Calculated properties

TiSi$_{3}$C$_{4}$ (P3m1), (11$\bar{2}$0) surface plane, 7.8 Å film by PET-OMAD-S (machine-learned potential) => surface energy σ 2.31 J/m2
Pt2Si3 (P63/mmc), (0001) surface, 18.2 Å film by rSCAN (remark: doubtful: it includes the strain energy of another functional's geometry) => surface energy σ 1.22 J/m2